## ordered Rb$_{3}$Ta$_{0.5}$Nb$_{0.5}$Se$_{3}$Te [Cm, monoclinic]
LDA results
remark: doubtful: it includes the strain energy of another functional's geometry
mixing energy relative to Rb$_{3}$NbSe$_{3}$Te and Rb$_{3}$TaSe$_{3}$Te in the Cmc21 structure: 0.025 meV atom⁻¹